First-principles data

crystal & space group & system & functional & remark & result \\
\hline
Al$_{0.25}$Ga$_{0.75}$N/Si$_3$N$_4$ heterostructure formed on the polar surfaces of Al$_{0.25}$Ga$_{0.75}$N & - & N atom (bonded to 3 Si at 1.74 to 1.82 Å; 1.8 Å from the defect's centre; 1.8 Å into the amorphous Si3N4 from the interface at the N face (000-1) of Al0.25Ga0.75N) at a Si dangling bond (backed by three N) (charge 0; spin moment 1 μB; 1.0 Å into the amorphous Si3N4 from the interface at the N face (000-1) of Al0.25Ga0.75N) in a stack & PBEsol ΔSCF on HSE06 geometries & atoms' shifts narrowly missed their lab check; one small model of the interface & initial-state part of the N 1s shift (relative to the same atom without the defect) 0.06 eV; final-state (screening) part of the N 1s shift (relative to the same atom without the defect) -0.13 eV \\
low-density a-InGaZnO$_4$ (ρ = 5.53 g/cm³) & - & In atom (with a share of the trapped electrons; neighbours O at 2.08, 2.12, 2.13 and 2.22 Å; nearest metal In at 2.88 Å; 3.37 Å from the defect) at interstitial H (charge -1; as a hydroxyl; nearest metals In at 2.5 Å, Ga at 2.5 Å, Ga at 2.6 Å, Zn at 2.6 Å and In at 3.1 Å) & HSE06 ΔSCF on r²SCAN geometries & not checked against measurements; a learned potential made the glass; metals trap two of the electrons, and in HSE06 such forms are almost never as stable as charge +1; includes a lasting rearrangement of the glass; without the cell's charged background, about 0.2 eV higher per unit of positive charge & core-level In 3d binding-energy shift (relative to its element's mean in the defect-free film) -0.36 eV \\
the gas-phase reaction Si(NHMe)(OMe)3 → SiH(OMe)3 + HN=CH2 & - & - & ωB97M-V//PBE0-D3(BJ) & not checked against measurements & reaction enthalpy at 298 K 182.3 kJ/mol; Gibbs energy of reaction at 298 K and 1 bar 133 kJ/mol; Gibbs energy of reaction at 500 K and 1 bar 99 kJ/mol; Gibbs energy of reaction at 700 K and 1 bar 66 kJ/mol \\
amorphous In-Ga-Zn-O (In:Ga:Zn = 2:1:1) & - & In atom (neighbours O at 2.11, 2.15, 2.16, 2.24, 2.34 and 2.53 Å; nearest metal Ga at 3.14 Å; 2.52 Å from the defect) at interstitial H (charge 0; as H on metal; nearest metals Zn at 1.7 Å, In at 2.5 Å, Ga at 2.6 Å, In at 2.7 Å and In at 2.7 Å) & LAK on r²SCAN geometries & a learned potential made the glass; this form is never the stable one in HSE06 & net s spin on the atom (in its PAW sphere) -0.004 electrons; net p spin on the atom (in its PAW sphere) -0.002 electrons; net d spin on the atom (in its PAW sphere) 0.003 electrons \\
amorphous In-Ga-Zn oxide (In:Ga:Zn = 5:1:6) & - & Zn atom (bonded to 5 O; 2.54 Å from the defect) at interstitial H (charge -1; as H on metal; nearest metals In at 1.8 Å, Zn at 2.2 Å, Zn at 2.5 Å, Zn at 3.2 Å and In at 3.3 Å) & LAK on r²SCAN geometries & such values missed their lab check; a learned potential made the glass; usually not the lowest form at this charge & quadrupole coupling C_Q of ⁶⁷Zn 15.5 MHz \\
wurtzite GaN & P63mc & Pb on Ga's site, charge +1 & DFT (PBEsol) & from a small supercell, whose images affect the defect strongly & distance from Pb to N (the 3 nearest N) 2.12 Å; stretching force constant between Pb and N (the 3 nearest N) 11.2 eV/Å²; distance from Pb to N (the 4th nearest N) 2.14 Å; stretching force constant between Pb and N (the 4th nearest N) 10.2 eV/Å² \\
amorphous Al$_2$O$_3$ with 7.2 OH/nm² & - & SiHCl3 adsorbed, surface cell area 1.11 nm² & rev-vdW-DF2//r²SCAN+rVV10 & not checked against measurements; includes a surface proton's move; one patch of a glass that a learned potential made; the slab has a lower form & molecular adsorption energy (negative if bound) -0.85 eV \\
monoclinic HfO2(010) between Mo(110) electrodes & - & O atom (bonded to 3 Hf at 2.02 to 2.17 Å; 4.4 Å into the monoclinic HfO2(010) from the electrode's outer plane) in a stack & r2SCAN meta-GGA & one small model of the interface & Bader charge of O (ground state) -1.33 e; gain of electrons on the atom with a core hole (in the bands within about 1 eV of the Fermi level) 0.00 \\
Al-doped ferroelectric orthorhombic HfO$_2$ (Pca2_1, 12.5% of cation sites) with charge-compensating vacancies on 3.12% of the O sites and the dopants successively filling adjacent cation planes perpendicular to the a axis & - & stress-free Hf$_{28}$Al$_4$O$_{62}$ cell, monodomain, 1 = long axis, 3 = polarization direction with fluorite as the nonpolar reference & DFT-LDA & not checked against measurements & piezoelectric constant d33,f of a clamped film (along c) -11.89 pm/V \\
a regular Si-Si bond near the interface of SiO2 on Si0.5Ge0.5(001) strained to Si & - & 1.6 Å into the Si0.5Ge0.5 from interface 1, total charge 0, reaction: Si-Si + HF → Si-F + H-Si & r2SCAN meta-GGA & one path at one site in one model; not checked against measurements & energy of the initial state relative to the neutral site alone and HF in the gas -0.35 eV; energy of the transition state relative to the neutral site alone and HF in the gas 1.54 eV \\
bond scission in CH$_2$NH* yielding CHNH* + H* on hexagonal MoSi$_2$(10$\bar{1}$1) terminated by Si atoms & - & - & r²SCAN+rVV10//rev-vdW-DF2 & not checked against measurements & reaction energy (each species adsorbed separately) -0.06 eV \\
sinoite (Si$_2$N$_2$O) & - & nearest-neighbor V$_\text{Si}$–O$_\text{N}$ pair, charge 0, spin 1/2, about C1 symmetry, nucleus: Si with 2 O at 1.66 to 1.78 Å and 3 N at 1.81 to 1.94 Å, part of the defect, 1.93 Å from the atom with the most spin & HSE06 hybrid DFT & the isotropic part lacks core polarization & principal ²⁹Si hyperfine value (smallest in size) 9.02 MHz; principal ²⁹Si hyperfine value (middle in size) 11.5 MHz; principal ²⁹Si hyperfine value (largest in size) 12.6 MHz \\
TiN & Fm$\bar{3}$m & step along [011] on the (100) surface, single-height unreconstructed steps separated by 10.4 Å terraces on (7 $\bar{1}$ 1), edge termination ranked second in stability by PBEsol at the centre of the chemical potential window, lowest coordination number 3 on Ti, 0.5 N atoms missing per period with respect to bulk and terraces & DFT (PBEsol) & the same calculation in r2SCAN+rVV10 missed its lab check & step formation energy per period (chemical potentials midway between the pure elements' limits) 1372 meV; step formation energy per length (chemical potentials midway between the pure elements' limits) 460.6 meV/Å; step formation energy per period (Ti-rich, at pure Ti's chemical potential) 400 meV; step formation energy per period (N-rich, at pure N's chemical potential) 2343 meV \\
(100) face of bcc tungsten carrying 3.7 O atoms/nm² annealed from a random as-deposited configuration & - & averaged over 2 independent structures, in-plane cell area 161 Å² & PBEsol with spin–orbit coupling + Boltzmann transport & the same calculation in r2SCAN missed its lab check; the bare face reconstructs in this cell & diffuseness 1 - p of electron scattering (share of drift momentum lost, 0 if specular) 0.722; added resistivity times thickness per surface of a thick film 14.59 μΩ cm nm \\
3C-SiC & F$\bar{4}$3m & N$_\text{i}$ center & DD-RSH-CAM & a lower state may be missing; this method missed its lab check & highest stable charge 2 e \\
the aqueous cleavage of the Si-N bond of SiH(OH)2-NHSiH3 (a cluster model of silicon nitride) by F⁻ & - & 3 further explicit waters, etchant at 1 mol/L, associative path & ωB97M-V/SMD//B3LYP-D4 & this method missed its lab check & electronic energy of the reactant complex relative to the separated reactants -60.0 kJ/mol; electronic energy of the first transition state relative to the separated reactants (Si-F forms) -37.8 kJ/mol; electronic energy of the first intermediate relative to the separated reactants (adduct) -54.8 kJ/mol; electronic energy of the second transition state relative to the separated reactants (H transfer) -11.1 kJ/mol; electronic energy of the second intermediate relative to the separated reactants (adduct) -23.4 kJ/mol; electronic energy of the third transition state relative to the separated reactants (Si-N breaks and H transfer) -12.5 kJ/mol \\
S impurity in the bcc-Mo Σ3(110) twist GB & - & area per solute atom of 0.84 nm² & DFT (PBEsol) & only its sign in r2SCAN was checked against measurements & Rice-Wang change in the work of separation per solute atom (negative if embrittling) (solute at its most stable site on either fracture surface) -3.51 eV \\
gaseous RhCl(NH2)⁻ & - & triplet, anion of: amidochlororhodium & PBE0-D3(BJ)//ωB97X-D3(BJ) & the singlet is spin-contaminated, so the true gap is probably about twice this & electronic energy of the singlet relative to the triplet 0.26 eV \\
bare m-HfO$_2$(001) surface & - & ordered monolayer of the carboxylic acid C9H18O2 (R-COOH → RCOO* + H*, R = octyl, H* on a surface anion) & BEEF-vdW on rev-vdW-DF2 geometries & this kind of calculation missed its lab check; at one density or more, includes a rearrangement of the surface & packing density with the lowest energy per molecule (out of 2.53 and 3.79) 2.53 molecules/nm² \\
gas-phase reaction SiBr2Cl2 → SiBrCl2 + Br & - & - & ωB97M(2)//PBE0-D3(BJ) & - & reaction enthalpy at 298 K 380.4 kJ/mol \\
zincblende AlAs & F$\bar{4}$3m & - & HSE06 (partly with r²SCAN force constants) + Boltzmann transport (3- and 4-phonon and isotope scattering) & only informally compared with measurements & lattice thermal conductivity at 300 K (free paths limited by boundaries to 20 nm) 9.55 W/(m K); lattice thermal conductivity at 300 K (free paths limited by boundaries to 100 nm) 27.6 W/(m K); lattice thermal conductivity at 300 K (free paths limited by boundaries to 1000 nm) 68.2 W/(m K) \\
WC-type TaN & - & P$_\text{Ta}$ center & DFT (PBEsol) & not checked against measurements & relaxation volume -0.4 Å³; local moment on the solute 0.0 μB; change in the total moment from the defect 0.0 μB; slope of the formation energy with tensile biaxial strain in the (001) plane 38 meV/%; slope of the formation energy with tensile strain under uniaxial stress along [100] (minimum over orientations) -1 meV/%; slope of the formation energy with tensile strain under uniaxial stress along [100] (maximum over orientations) 20 meV/% \\
reaction Al(Me-amd)* → Al* + Me-amd* on Al/Ir-terminated IrAl(110) & - & Me-amd: N,N'-dimethylacetamidinate & r²SCAN+rVV10//rev-vdW-DF2 & the same calculation in rev-vdW-DF2 missed its lab check; the saddle has no imaginary mode on a rigid slab; DFT didn't follow the whole path & activation barrier from the adsorbed reactant 1.39 eV \\
an isolated pair of neutral Zn and Te atoms & - & lowest electronic state found & scalar-relativistic r²SCAN & - & highest occupied orbital energy (2.2 Å apart) -5.46 eV; highest occupied orbital energy (2.4 Å apart) -5.30 eV \\
hydrogenated amorphous silicon carbonitride (SiCN:H) with 39% H (modelled as Si36N22C28H54) & - & reaction Si-H + H2O → Si-OH + H2 of one molecule with one Si-H bond, at one 1.49 Å bond picked as typical, with the attacked Si bonded to 1 H and 3 C, and the leaving H to 1 Si & r²SCAN+rVV10 & barely checked against measurements; the glass is a bond-switching model; probably about 0.2 eV too low, to judge by coupled cluster on molecules & transition-state energy (relative to the free gas and the empty glass) 1.40 eV; activation barrier (from the molecule's lowest state beside the bond) 1.76 eV \\
Al(N(CH$_3$)$_2$)2* + Ti(CH$_3$)Cl$_3$* → Al(N(CH$_3$)$_2$)2Cl* + Ti(CH$_3$)Cl$_2$* on the Al-terminated γ-TiAl(110) surface & - & - & harmonic transition-state theory on optB88-vdW//rev-vdW-DF2 & the same calculation in rev-vdW-DF2 missed its lab check on barriers; close to its periodic image, so may depend on the cell's size & log10 of the backward rate constant in s⁻¹ (300 °C, per site at unit coverages) 9.6 \\
free-standing (001)-oriented anatase TiO$_2$ film (I41/amd, 4 cation layers thick) & - & pristine surface & r²SCAN+rVV10 & not checked against measurements; the k-mesh can miss a band edge & ionisation energy (mean of both faces) 6.81 eV; electron affinity (mean of both faces) 4.42 eV; calculated band gap (counting any surface states) 2.39 eV \\
amorphous WO3 with 4.1 OH per nm² (a model of tungsten's native oxide) & - & tetrakis(dimethylamido)hafnium adsorbed, 1.46 nm² cell & HSE06-D3(BJ)//r²SCAN+rVV10 & not checked against measurements; one patch of a glass that a learned potential made & molecular adsorption energy (negative if bound) -1.67 eV \\
layer-ordered wurtzite AlN with La on 16.7% of cation sites, all in every second (0001) cation layer & - & fully relaxed Al$_{40}$La$_8$N$_{48}$ supercell & HSE06 hybrid DFT & this method missed its lab check & calculated band gap (counting any defect levels) 3.24 eV \\
F-doped SnO$_2$ (P42/mnm, 2.08% of O sites substituted, 1.1×10²¹ cm⁻³) & - & periodic dopants in charge state q = 0, undoped lattice parameters from r2SCAN, w/o SOC & LAK on r²SCAN geometries & the same calculation in HSE06 missed its lab check & optical effective mass along c (undoped host with as many electrons in rigid bands) 0.358 m_e; optical effective mass perpendicular to c (undoped host with as many electrons in rigid bands) 0.439 m_e \\
Pt2 cluster on defective freestanding 1L-MoS$_2$, with 1 of every 16 top-face S atoms missing & - & putative global minimum, unreacted with the surface & HSE06+D3(BJ)//r²SCAN+rVV10 & the same calculation in r2SCAN+rVV10 missed its lab check; each separated part has a vacancy of its own; a much lower form may have been missed; the flat form isn't level & binding energy per atom against isolated adatoms (positive if bound) -1.28 eV; energy to detach one atom as an isolated adatom -2.56 eV \\
one Ir atom on a perfect, vacancy-free 1T-SnS$_2$ ML sheet (freestanding) & - & - & RPBE on r²SCAN+rVV10 geometries & the same calculation in r2SCAN+rVV10 missed its lab check & binding energy (at its deepest site, against the free atom, positive if bound) 4.99 eV; energy relative to the free atom (at the transition state for passing through) -3.13 eV \\